Computed values

Calculations on Zr4PbC3 (R-3m) with Ziman's formula (on r2SCAN's electron-phonon coupling, with PBEsol's spin-orbit correction) yield a r2SCAN phonon-limited temperature coefficient of resistivity α at 300 K with any correction for spin-orbit coupling of 0.425 % per K.
Calculations on La3PbN (Pm-3m) with Ziman's formula (on r2SCAN's electron-phonon coupling, with PBEsol's spin-orbit correction) yield a r2SCAN phonon-limited temperature coefficient of resistivity α at 300 K with any correction for spin-orbit coupling of 0.356 % per K.
With Ziman's formula (on r2SCAN's electron-phonon coupling, with PBEsol's spin-orbit correction), we obtain for Sn5Te6 (R-3m, No. 166) a r2SCAN phonon-limited temperature coefficient of resistivity α at 300 K with any correction for spin-orbit coupling of 0.340 % per K.
With Ziman's formula (on r2SCAN's electron-phonon coupling, with PBEsol's spin-orbit correction), we obtain for Ru3Ta2Ca (P-3m1, No. 164) (spin-orbit: if heavy) a r2SCAN phonon-limited temperature coefficient of resistivity α at 300 K with any correction for spin-orbit coupling of 0.361 % per K.
With Ziman's formula (on r2SCAN's electron-phonon coupling, with PBEsol's spin-orbit correction), we obtain for ThSbTe (P4/nmm) a r2SCAN phonon-limited temperature coefficient of resistivity α at 300 K with any correction for spin-orbit coupling of 0.345 % per K.
Calculations on ZrHf2C2 (R-3m, No. 166) with Ziman's formula (on r2SCAN's electron-phonon coupling, with PBEsol's spin-orbit correction) yield a r2SCAN phonon-limited temperature coefficient of resistivity α at 300 K with any correction for spin-orbit coupling of 0.414 % per K.
Calculations on Re2N (P63/mmc, No. 194) with Ziman's formula (on r2SCAN's electron-phonon coupling, with PBEsol's spin-orbit correction) yield a r2SCAN phonon-limited temperature coefficient of resistivity α at 300 K with any correction for spin-orbit coupling of 0.399 % per K.
Calculations on Sc2BiS (R-3m) with Ziman's formula (on r2SCAN's electron-phonon coupling, with PBEsol's spin-orbit correction) yield a r2SCAN phonon-limited temperature coefficient of resistivity α at 300 K with any correction for spin-orbit coupling of 0.367 % per K.